DFT results

Calculations on SnSO$_{3}$ (P2$_{1}$/m, no. 11) with TPSS yield an energy of formation of -1.19 eV per atom.

Calculations on Al$_{4}$Cu$_{2}$Rh (Cmmm, no. 65) with r2SCAN yield an energy of formation of -0.54 eV per atom.

With PET-OMat-S (machine-learned potential), we obtain for V$_{2}$La$_{2}$C$_{3}$ (C2/m, no. 12) an energy of formation of -0.34 eV per atom.

With r2SCAN, we obtain for Nb5W4Mo (P4/mmm) an energy of formation of -0.05 eV per atom.